Crystal  System  Method  Remark  Shortest C–C bond length at the defect [Å]  Mean separation of the defect's boron atom from 3 neighbouring carbon atoms [Å]
4H-silicon carbide  defect pair of a B-on-Si substitution and C on the Si site (BSi–CSi), 4H, q = +1, C1 defect symmetry  RPBE at r2SCAN's lattice  the structure may be metastable in r2SCAN; the structure changed as it relaxed; further local modes may be missing  1.526  1.634